HfZrSiGeSe8 (I-4) (1 + 1 superlattice) was studied in PBEsol, where its DOS near E_F (about ±0.4 eV) equals 0.257 states/eV per atom.

Within PBEsol, AuPdVTa5 (Pmm2, no. 25) (3:3 superlattice) is found to have a cell volume per atom of 16.6 Å³ per atom.

Within rev-vdW-DF2, MoNbSe4 (R3m, no. 160) (2:2 superlattice) is found to have a formation enthalpy of -0.77 eV per atom.

Within HSE06, CsScTe2 (R-3m) is found to have a formation enthalpy of -1.45 eV per atom.

Within SCAN+rVV10, InP (P42/mnm, no. 136) is found to have a harmonic average of the effective mass of holes over crystal directions of 0.219 mₑ. Experimentally, InP (sphalerite, F-43m) has a hole mass of 0.4 m_e.

Within OFR2, W2Pd4CdAu (R-3m) (1 + 1 superlattice) is found to have a DOS near E_F (about ±0.4 eV) of 0.745 states/eV per atom.

Within PBEsol, Sn2Ca4SrBa3Si2 (Pm, no. 6) (1:1 superlattice) is found to have a formation enthalpy of -0.57 eV per atom.

HfZrAl3 (C2) (4 + 4 superlattice) was studied in LAK, where its DOS near E_F (about ±0.4 eV) equals 0.466 states/eV per atom.

Within MS2, Ba2CPNIBr (Cm, no. 8) (1:1 superlattice) is found to have a theoretical band-gap energy of 2.92 eV.

ZrO2 (Pnma) was studied in GLLB-SC, where its theoretical band-gap energy equals 7.23 eV. In experiments on ZrO2 (phase not stated), the band gap is 5.6 eV.

LiYbAg2SbP (P-3m1) (2 + 2 superlattice) was studied in MS0 (remark: doubtful: it includes the strain energy of another functional's geometry), where its formation enthalpy equals -0.55 eV per atom.

FeMnNi2 (Pmma, no. 51) (2:2 superlattice) was studied in PBEsol+DMFT (remark: not the ground state), where its largest long-lived d-shell local moment in the paramagnetic state equals 2.462 μB and its largest instantaneous d-shell moment m_inst equals 2.967 μB.

PtV4 (R-3m, no. 166) was studied in PBEsol+DMFT, where its largest long-lived d-shell local moment in the paramagnetic state equals 0.286 μB, its largest instantaneous d-shell moment m_inst equals 1.915 μB and its mass enhancement factor equals 1.309.

NbZrBa2O6 (Pmma, no. 51) (2:2 superlattice) was studied in r2SCAN, where its Nb–neighbour distance averaged over the 6 closest atoms equals 2.055 Å.

AlPdY2 (Amm2, no. 38) was studied in PBEsol, where its cell volume per atom equals 22.8 Å³ per atom.

ordered Si0.5Ge0.5S2 (I-4, no. 82) (1:1 superlattice) was studied in r2SCAN, where its cell volume per atom equals 23.2 Å³ per atom.

ZnFeZr2 (P4/mmm, no. 123) was studied in r2SCAN, where its cell volume per atom equals 17.6 Å³ per atom.

Cu2SrO2 (I41/amd, no. 141) was studied in HSE06, where its harmonic average of the effective mass of holes over crystal directions equals 0.829 mₑ.

Ga2NiCo (P4/mmm, no. 123) (4:4 superlattice) was studied in PBEsol, where its cell volume per atom equals 11.7 Å³ per atom.

HfFeAg4 (F-43m) was studied in PBEsol, where its formation enthalpy equals 0.38 eV per atom.

AgYMg2 (F-43m, no. 216) was studied in PET-OMAD-S (machine-learned potential), where its cell volume per atom equals 21.7 Å³ per atom.

AlCuCoRu (P4mm, no. 99) was studied in LDA, where its DOS near E_F (about ±0.4 eV) equals 1.154 states/eV per atom, its spin polarization near the Fermi level equals -27.98 % and its maximum site-projected spin moment equals 1.009 μB.

RbKBr2F2 (Cmmm, no. 65) (1:1 superlattice) was studied in evGW@r²SCAN, where its theoretical band-gap energy equals 6.27 eV.

AgBaSb (P63/mmc, no. 194) was studied in SOGGA, where its stiffness matrix element C44 equals 28.79 GPa, its Hill-averaged Poisson ratio equals 0.237, its polycrystalline P-wave velocity equals 3.565 km/s, its polycrystalline shear wave velocity equals 2.092 km/s and its Debye temperature Θ_D from the average sound velocity equals 222.6 K.